| compound | symmetry | case | theory | remark | result |
|---|---|---|---|---|---|
| amorphous InZnO_x (In/Zn = 1/5) | - | O atom (bonded to 1 In and 3 Zn; 3.87 Å from the defect) at interstitial H (charge +1; as a hydroxyl; nearest metals In at 2.5 Å, Zn at 2.5 Å, Zn at 2.6 Å, Zn at 2.8 Å and Zn at 2.8 Å) | HSE06 on r2SCAN geometries | such values missed their lab check; a learned potential made the glass; includes a lasting rearrangement of the glass | quadrupole coupling C_Q of ¹⁷O 3.31 MHz |
| Sb_5 on unpassivated Si(100) p(2×2) (buckled-dimer reconstruction) | - | most stable configuration found, no reaction with the surface | rev-vdW-DF2 | the same calculation in r2SCAN+rVV10 missed its lab check; the intact adatom is only metastable | binding energy per atom against isolated adatoms (positive if bound) 0.45 eV; energy to detach one atom as an isolated adatom -0.13 eV |
| bare W(110) | - | Ti atom (bonded to 4 N) of intact adsorbed Ti(NMe2)4, coverage 0.88 per nm² | r2SCAN ΔSCF on r2SCAN+rVV10 geometries | not checked against measurements; at best metastable, as a reacted form is lower; less sure for a transition metal in a compound | core-level Ti 2p3/2 binding-energy shift (relative to Ti bonded to 4 N in gaseous Ti(NMe2)4, after adding the adsorbate-free surface's work function) -0.89 eV; initial-state part of the Ti 2p3/2 shift (relative to Ti bonded to 4 N in gaseous Ti(NMe2)4, after adding the adsorbate-free surface's work function) 2.01 eV; final-state (screening) part of the Ti 2p3/2 shift (relative to Ti bonded to 4 N in gaseous Ti(NMe2)4, after adding the adsorbate-free surface's work function) -2.90 eV |
| amorphous In-Ga-Zn oxide (In:Ga:Zn = 3:2:1) | - | In atom (bonded to 5 O; 2.83 Å from the defect) at interstitial H (charge -1; as H on metal; nearest metals Zn at 1.6 Å, In at 1.9 Å, In at 2.8 Å, Ga at 3.1 Å and In at 3.4 Å) | LAK on r2SCAN geometries | such values missed their lab check, which had only other elements; a learned potential made the glass; usually not the lowest form at this charge; includes a lasting rearrangement of the glass | quadrupole coupling C_Q of ¹¹⁵In 248 MHz |
| amorphous In-Ga-Zn oxide (In:Ga:Zn = 1:1:4) | - | Zn atom (bonded to 4 O at 1.91 to 2.02 Å), defect-free, quenched sample 6 | HSE06 on r2SCAN geometries | such values missed their lab check; a learned potential made the glass; the sign means little, as η is near 1 | quadrupole coupling C_Q of ⁶⁷Zn -20.4 MHz |
| MoN | Pnma, No. 62 | zinc on the nitrogen site | PBEsol on r2SCAN geometries | not checked against measurements; the perfect host can distort, which makes this less sure | solution energy (against bulk Zn and N2) 5.22 eV |
| Ni2Si | Pnma, No. 62 | nickel self-interstitial | PBEsol + transition-state theory with r2SCAN vibrations | the same calculation in r2SCAN missed its lab check on diffusion in compounds | log10 of the defect's own diffusion coefficient in cm²/s at 300 °C (along b) -4.9 |
| HfSiO4 | I41/amd | N on O's site next to Si on Hf's site, charge 0, spin 1/2, about Cs symmetry, nucleus: O with 1 Si at 1.63 Å and 2 Hf at 2.11 to 2.27 Å, 2.92 Å from the atom with the most spin, mean of 2 alike | HSE06 | the sign means little, as η is near 1 | quadrupole coupling eQVzz/h of ¹⁷O -2.84 MHz; field-gradient asymmetry η 0.91 |
| the aqueous cleavage of the Si-N bond of Si(NH2)2(OH)-NHSiH3 (a cluster model of silicon nitride) by HF | - | 2 further explicit waters, etchant at 1 mol/L, associative path | LC-ωPBE-D3(BJ)/SMD//B3LYP-D4 | this method missed its lab check | Gibbs energy of the reactant complex relative to the separated reactants (25 °C) -4.7 kJ/mol; Gibbs energy of the first transition state relative to the separated reactants (Si-O forms, 25 °C) 13.8 kJ/mol; Gibbs energy of the first intermediate relative to the separated reactants (adduct, 25 °C) -4.1 kJ/mol; Gibbs energy of the second intermediate relative to the separated reactants (adduct, 25 °C) -13.0 kJ/mol; Gibbs energy of the third intermediate relative to the separated reactants (adduct, 25 °C) -38.3 kJ/mol; Gibbs energy of the fourth transition state relative to the separated reactants (Si-F forms, 25 °C) 1.3 kJ/mol |
| hydroxylated α-Al2O3(0001), with 15.3 bridging OH per nm² | - | C atom (bonded to 3 H and O; one of 4 alike) of intact adsorbed Zr(OMe)4, coverage 0.73 per nm² | PBEsol ΔSCF on r2SCAN+rVV10 geometries | its lab check passed, but had no case like this | core-level C 1s binding energy (from the vacuum level of the adsorbate-free surface, calibrated to one measured line) 290.10 eV |
| a-In–Ga–Zn–O with cation ratio In:Ga:Zn = 1:4:1 | - | O atom (bonded to 1 In and 2 Ga; 2.92 Å from the defect) at an O vacancy holding one H (charge -1; as H on metal; the missing O was bonded to 1 In, 1 Ga and 1 Zn; nearest metals Ga at 1.7 Å, In at 2.0 Å, Zn at 2.2 Å, Ga at 3.2 Å and Ga at 3.7 Å) | r²SCAN | not checked against measurements; a learned potential made the glass; metals trap two of the electrons, and in HSE06 such forms are almost never as stable as charge +1; without the cell's charged background, about 0.2 eV higher per unit of positive charge; with the core hole its sign may differ | initial-state O 1s binding-energy shift (relative to its element's mean in the defect-free film) -0.06 eV; initial-state O 1s binding-energy shift (relative to the same atom without the defect) 0.11 eV |
| As on Si's site near the interface of SiO2 on Si(001) (model 3) | - | site in the amorphous SiO2 film, 1.6 Å off interface 2, CN = 4 (O) | TASK | one site in one model; the same calculation in HSE06 missed its lab check | transition level above valence band of Si (0/-1) 0.76 eV |